Calculations on the Al vacancy on Al-terminated A15 Mo3Al(210) (bulk-terminated, minimum-surface-energy termination) with RPBE (remark: not checked against measurements; this ideal face wouldn't be stable in equilibrium) yield an E<sub>form</sub>^eff (T = 300 °C, vs. bulk crystal at exact stoichiometry) of 1.06 eV.
With DFT (PBEsol), we obtain for complex of one Ti atom on an Si site and one Si vacancy in Ti<sub>5</sub>Si<sub>3</sub> in P6<sub>3</sub>/mcm, #193 (remark: the same calculation in r2SCAN missed its lab check on diffusion in compounds) a defect formation energy (effective), E<sub>f</sub>^eff, for the on-stoichiometry crystal at 300 °C of 3.30 eV.
Calculations on the Zr vacancy on Si/Zr-terminated CrB-type ZrSi(001) (ideal cut) with RPBE (remark: not checked against measurements; uses lower magnetic states in which it wasn't relaxed; this ideal face wouldn't be stable in equilibrium) yield an E<sub>form</sub>^eff (T = 300 °C, vs. bulk crystal at exact stoichiometry) of 0.56 eV.
With DFT (PBEsol), we obtain for the Al vacancy on Al-terminated L12 Al3Sc(110) (bulk-terminated, minimum-surface-energy termination) (remark: not checked against measurements) an E<sub>form</sub>^eff (T = 300 °C, vs. bulk crystal at exact stoichiometry) of 0.42 eV.
With DFT (PBEsol), we obtain for the Si adatom on the mixed Nb–Si termination of C40-phase NbSi<sub>2</sub>(11-20) (bulk-terminated, minimum-surface-energy termination) (remark: not checked against measurements; this ideal face wouldn't be stable in equilibrium) an E<sub>form</sub>^eff (T = 300 °C, vs. bulk crystal at exact stoichiometry) of -0.32 eV.
Calculations on Al on Au's site paired with one Au vacancy in AuAl2 in Fm-3m with DFT (r2SCAN) (remark: this method missed its lab check on diffusion in compounds) yield a defect formation energy (effective), E<sub>f</sub>^eff, for the on-stoichiometry crystal at 300 °C of 3.58 eV.
Calculations on the Ru vacancy on Al/Ru-terminated Os2Al3-type Ru2Al3(103) (ideal cut, lowest-energy termination) with RPBE (remark: not checked against measurements; uses lower magnetic states in which it wasn't relaxed) yield an E<sub>form</sub>^eff (T = 300 °C, vs. bulk crystal at exact stoichiometry) of 0.27 eV.
Calculations on the Al vacancy on Al/Cu-terminated θ-CuAl2(101) (surface atoms displaced to the lowest-energy structure found in the as-cut cell) with RPBE (remark: not checked against measurements; its lowest form is Al vacancy plus Al on Cu's site plus Cu on Al's site; this form of the face wouldn't be stable in equilibrium) yield an E<sub>form</sub>^eff (T = 300 °C, vs. bulk crystal at exact stoichiometry) of 0.01 eV.
Calculations on the Al vacancy on Al-terminated D023 Al3Zr(110) (bulk-terminated, minimum-surface-energy termination) with DFT (PBEsol) (remark: not checked against measurements) yield an E<sub>form</sub>^eff (T = 300 °C, vs. bulk crystal at exact stoichiometry) of 0.71 eV.
Calculations on Al surface vacancy on Al<sub>4</sub>Ca(101) (I4/mmm, Al-terminated) (bulk-terminated, minimum-surface-energy termination) with RPBE (remark: not checked against measurements; this ideal face wouldn't be stable in equilibrium) yield an E<sub>form</sub>^eff (T = 300 °C, vs. bulk crystal at exact stoichiometry) of 0.43 eV.
With RPBE, we obtain for interstitial aluminum (Al<sub>i</sub>) in Al<sub>2</sub>Pt in Fm-3m, #225 (remark: not checked against measurements) a defect formation energy (effective), E<sub>f</sub>^eff, for the on-stoichiometry crystal at 300 °C of 0.57 eV.
Calculations on V_Pd-V_Al divacancy in Al<sub>3</sub>Pd<sub>2</sub> in P-3m1, #164 with DFT (r2SCAN) (remark: this method missed its lab check on diffusion in compounds) yield a defect formation energy (effective), E<sub>f</sub>^eff, for the on-stoichiometry crystal at 300 °C of 2.78 eV.
With RPBE, we obtain for atomic Al(ads) on the Al-terminated (111) plane of CsCl-type NiAl (bulk-terminated, minimum-surface-energy termination) (remark: not checked against measurements; this ideal face wouldn't be stable in equilibrium) an E<sub>form</sub>^eff (T = 300 °C, vs. bulk crystal at exact stoichiometry) of 0.44 eV.
Calculations on Sc_ad on Sc/Si-terminated ScSi(010) (CrB type) (bulk-terminated, minimum-surface-energy termination) with DFT (PBEsol) (remark: not checked against measurements; uses lower magnetic states in which it wasn't relaxed) yield an E<sub>form</sub>^eff (T = 300 °C, vs. bulk crystal at exact stoichiometry) of 2.86 eV.
With DFT (PBEsol), we obtain for V_Mo-V_Si divacancy in Mo<sub>5</sub>Si<sub>3</sub> in I4/mcm, #140 (remark: the same calculation in r2SCAN missed its lab check on diffusion in compounds) a defect formation energy (effective), E<sub>f</sub>^eff, for the on-stoichiometry crystal at 300 °C of 2.84 eV.
With RPBE, we obtain for the Al vacancy defect on the CrB-type HfAl(001) surface terminated by both Al and Hf atoms (ideal truncation of the bulk crystal) (remark: not checked against measurements; this ideal face wouldn't be stable in equilibrium) an E<sub>form</sub>^eff (T = 300 °C, vs. bulk crystal at exact stoichiometry) of 0.77 eV.
With DFT (r2SCAN), we obtain for a surface Li vacancy on L1_2-Al<sub>3</sub>Li(110) with Al/Li termination (surface atoms displaced to the lowest-energy structure found in the as-cut cell) (remark: not checked against measurements; this form of the face wouldn't be stable in equilibrium) an E<sub>form</sub>^eff (T = 300 °C, vs. bulk crystal at exact stoichiometry) of 0.57 eV.
Calculations on complex of one Ti atom on an Al site and one Al vacancy in TiAl<sub>3</sub> in I4/mmm, #139 (TiAl3 prototype, Pearson symbol tI8) with RPBE (remark: the same calculation in r2SCAN missed its lab check on diffusion in compounds; its lowest form is Ti vacancy plus 2 × Ti on Al's site; uses lower magnetic states in which it wasn't relaxed) yield a defect formation energy (effective), E<sub>f</sub>^eff, for the on-stoichiometry crystal at 300 °C of 2.97 eV.
Calculations on interstitial aluminum (Al<sub>i</sub>) in AlRu in Pm-3m, #221 with RPBE (remark: not checked against measurements; its lowest form is Al on Ru's site plus Ru interstitial; uses lower magnetic states in which it wasn't relaxed) yield a defect formation energy (effective), E<sub>f</sub>^eff, for the on-stoichiometry crystal at 300 °C of 5.05 eV and a pairing energy (Al on Ru's site and Ru interstitial, > 0 is attractive) of 1.00 eV.
Calculations on Al vacancy in Al3Y in P63/mmc with DFT (r2SCAN) (remark: this method missed its lab check on diffusion in compounds) yield a defect formation energy (effective), E<sub>f</sub>^eff, for the on-stoichiometry crystal at 300 °C of 1.63 eV.
With DFT (PBEsol), we obtain for the Al adatom on Al/Lu-terminated L12 Al3Lu(111) (ideal cut) (remark: not checked against measurements; this ideal face wouldn't be stable in equilibrium) an E<sub>form</sub>^eff (T = 300 °C, vs. bulk crystal at exact stoichiometry) of 0.05 eV.
Calculations on the Si adatom on the Ni/Si-terminated (110) surface of Cu3Au-type Ni<sub>3</sub>Si (bulk-terminated, minimum-surface-energy termination) with DFT (PBEsol) (remark: not checked against measurements) yield an E<sub>form</sub>^eff (T = 300 °C, vs. bulk crystal at exact stoichiometry) of 1.11 eV.
With DFT (PBEsol), we obtain for the silicon vacancy defect at the (010)-oriented surface of CrB-type CaSi terminated by calcium atoms (bulk-terminated, minimum-surface-energy termination) (remark: not checked against measurements; uses lower magnetic states in which it wasn't relaxed) an E<sub>form</sub>^eff (T = 300 °C, vs. bulk crystal at exact stoichiometry) of 1.38 eV.
With DFT (r2SCAN), we obtain for the Rh vacancy on Al-terminated CsCl-type RhAl(111) (ideal cut, lowest-energy termination) (remark: not checked against measurements; this ideal face wouldn't be stable in equilibrium) an E<sub>form</sub>^eff (T = 300 °C, vs. bulk crystal at exact stoichiometry) of 0.47 eV.
Calculations on V_Lu-V_Si divacancy in LuSi in Cmcm, #63 with DFT (PBEsol) (remark: the same calculation in r2SCAN missed its lab check on diffusion in compounds) yield a defect formation energy (effective), E<sub>f</sub>^eff, for the on-stoichiometry crystal at 300 °C of 3.76 eV.
Calculations on interstitial nickel (Ni<sub>i</sub>) in NiSi<sub>2</sub> in Fm-3m, #225 with DFT (r2SCAN) (remark: not checked against measurements; which defect holds an off-stoichiometry is unsure) yield a defect formation energy (effective), E<sub>f</sub>^eff, for the on-stoichiometry crystal at 300 °C of 2.89 eV.
Calculations on the Hf vacancy defect on the FeB-type HfSi(001) surface terminated by both Hf and Si atoms (bulk-terminated, minimum-surface-energy termination) with RPBE (remark: not checked against measurements; this ideal face wouldn't be stable in equilibrium) yield an E<sub>form</sub>^eff (T = 300 °C, vs. bulk crystal at exact stoichiometry) of 0.60 eV.
With DFT (PBEsol), we obtain for the Ti monovacancy on the Si termination of C54-type TiSi<sub>2</sub>(111) (ideal cut, with a the shortest axis and c the longest) (remark: not checked against measurements; another, rearranged cut of this plane is lower) an E<sub>form</sub>^eff (T = 300 °C, vs. bulk crystal at exact stoichiometry) of 1.07 eV.
Calculations on V_Al-V_Mo divacancy in MoAl<sub>5</sub> in R-3c, #167 with DFT (r2SCAN) (remark: this method missed its lab check on diffusion in compounds; uses lower magnetic states in which it wasn't relaxed) yield a defect formation energy (effective), E<sub>f</sub>^eff, for the on-stoichiometry crystal at 300 °C of 2.06 eV.
Calculations on a single Ca vacancy at the Ca-terminated (100) surface of C15 Al<sub>2</sub>Ca (bulk-terminated, minimum-surface-energy termination) with DFT (r2SCAN) (remark: not checked against measurements; this ideal face wouldn't be stable in equilibrium) yield an E<sub>form</sub>^eff (T = 300 °C, vs. bulk crystal at exact stoichiometry) of 0.04 eV.
Calculations on a nickel vacancy (V<sub>Ni</sub>) in Al<sub>3</sub>Ni<sub>5</sub> in Cmmm, #65 (with b the longer of the a and b axes) with DFT (r2SCAN) (remark: this method missed its lab check on diffusion in compounds) yield a defect formation energy (effective), E<sub>f</sub>^eff, for the on-stoichiometry crystal at 300 °C of 1.07 eV.
Calculations on the Rh vacancy on Si-terminated MnP-type RhSi(001) (ideal cut, lowest-energy termination) with RPBE (remark: not checked against measurements; may depend on the cell's size; may not be converged with the cell's size; this ideal face wouldn't be stable in equilibrium) yield an E<sub>form</sub>^eff (T = 300 °C, vs. bulk crystal at exact stoichiometry) of -0.36 eV.